Computed values

* hydroxylated α-cristobalite SiO2(101) (single silanols, 4.9 OH/nm²), reaction O-AlMe2* + H2O2 → O-AlMe(OOH)* + CH4 (co-reactant's ligand exchange; following O-H* + AlMe3 → O-AlMe2* + CH4; the grafted Al is bonded to one O and one OH of the surface), calculated in a cell of 1.63 square nanometers: transition-state theory on r²SCAN+rVV10 (remark: this method missed its lab check on barriers) decadic logarithm of the rate of passage over the barrier (s⁻¹ per empty site) starting from gas at 1 Torr and 200 °C 4.1, decadic logarithm of the rate of passage over the barrier (s⁻¹ per empty site) starting from gas at 1 Torr and 300 °C 3.7, decadic logarithm of the rate of passage over the barrier (s⁻¹ per empty site) starting from gas at 1 Torr and 400 °C 3.4, log10 surface reaction rate constant (s⁻¹, from the adsorbed state, 100 °C) 4.2, log10 surface reaction rate constant (s⁻¹, from the adsorbed state, 200 °C) 5.9, log10 surface reaction rate constant (s⁻¹, from the adsorbed state, 300 °C) 7.0
* otherwise hydrogen-terminated Ge(110) surface, reaction C2H4(g) → C2H4* (addition to dangling bonds; one C atom bonds to each site) at two top atoms that face each other across a trough (bare Ge and bare Ge), cell cross-section 1.36 nm² parallel to the surface: transition-state theory on r²SCAN+rVV10 (remark: this method missed its lab check on barriers) decadic logarithm of the rate per available site in 1/s, from the gas phase over the barrier, at 1 Torr and 300 °C 4.3, decadic logarithm of the rate per available site in 1/s, from the gas phase over the barrier, at 1 Torr and 400 °C 4.0, decadic logarithm of the rate per available site in 1/s, from the gas phase over the barrier, at 1 Torr and 500 °C 3.7, log10 k_ads→TS (k in s⁻¹) at 300 °C 11.1, log10 k_ads→TS (k in s⁻¹) at 400 °C 11.3, log10 k_ads→TS (k in s⁻¹) at 500 °C 11.5